First-principles data

We ran r2SCAN+rVV10 on Sc4Sb3Te (P6_3/mmc) and found that its V/N is 25.2 A^3/atom.

When NbCrRa2O6 (P6_3/mmc) is calculated with r2SCAN+U, the modulus of rigidity (G) is 88 GPa and the modulus of elasticity is 219 GPa.

We ran r2SCAN on δ′-LiAl3 (Pm-3m) and found that its net spin moment is 0.00 μB/atom.

We ran strained cells' stresses (r2SCAN) on Be2HgTe3 (Cc) and found that its longitudinal modulus used as AMSET input is 91 GPa.